DFT results

We ran PBE on Fe7Ni (Im-3m) (+0.8% biaxial strain in the (111) plane) and found that its D(E) averaged from about 0.2 eV below to about 0.2 eV above EF is 0.929 states/eV per atom, its spin polarization near the Fermi level is -24.97 %, its largest single-site spin moment (m_max) is 2.619 Bohr magnetons, its E_strain is 1.246 meV/atom and its average in-plane stress (tensile positive) is 2.482 GPa. When fluorite-type Sn2Pt is calculated with WC, the D(E) averaged from about 0.2 eV below to about 0.2 eV above EF is 0.341 states/eV per atom and the ⟨vF⟩ is 9.015 10⁵ m/s.